With LAK on r²SCAN geometries, we obtain for an O atom (of a hydroxyl; neighbours Ga at 1.86 Å (which has 4 O), Ga at 1.96 Å (5 O); H at 0.982 Å; 0.98 Å from the defect) at interstitial H (charge +1; as a hydroxyl; nearest metals Ga at 2.3 Å, Ga at 2.4 Å, Ga at 2.5 Å, Ga at 2.8 Å and Ga at 3.4 Å) in amorphous In-Ga oxide (In:Ga = 1:5) (remark: such values missed their lab check; a learned potential made the glass; includes a lasting rearrangement of the glass) a ¹⁷O NMR quadrupolar coupling parameter C_Q of 7.12 MHz and a quadrupolar asymmetry parameter ηQ of 0.42.
With r2SCAN, we obtain for an O atom (bonded to 1 Ga and 3 Zn at 1.93 to 2.04 Å) in amorphous oxide with a metal composition of In:Ga:Zn = 1:1:2 (defect-free quenched configuration #2) (remark: such values missed their lab check; a learned potential made the glass) a ¹⁷O NMR quadrupolar coupling parameter C_Q of 2.54 MHz and a quadrupolar asymmetry parameter ηQ of 0.73.
Calculations on an O atom (bonded to 2 In and 1 Zn; to 3 In and 1 Zn without the defect; 3.61 Å from the defect) at interstitial H (charge +1; as a hydroxyl; nearest metals Zn at 2.4 Å, In at 2.7 Å, In at 2.7 Å, Zn at 2.8 Å and In at 2.9 Å) in amorphous In-Zn oxide (In:Zn = 2:1) with HSE06 on r²SCAN geometries (remark: such values missed their lab check; a learned potential made the glass; includes a lasting rearrangement of the glass) yield a ¹⁷O NMR quadrupolar coupling parameter C_Q of -2.75 MHz.
With HSE06 on r²SCAN geometries, we obtain for an O atom (bonded to 3 Ga; 2.81 Å from the defect) at an O vacancy (charge 0; the missing O was bonded to 2 Ga; nearest metals Ga at 1.3 Å, Ga at 1.6 Å, Ga at 3.0 Å, Ga at 3.5 Å and Ga at 3.7 Å) in amorphous Ga2O3 (remark: such values missed their lab check; a learned potential made the glass; includes a lasting rearrangement of the glass) a ¹⁷O NMR quadrupolar coupling parameter C_Q of 5.77 MHz.